A freestanding sheet of ordered Hf0.5Ti0.5Se1.5Te0.5 [Pm] (1L) was studied in rVV10, where its work function equals 5.16 eV.
Within GGA-PBEsol, the (110) YScRuAg surface [P4mm] (9.3 Å thick layer) is found to have a work function of 3.70 eV.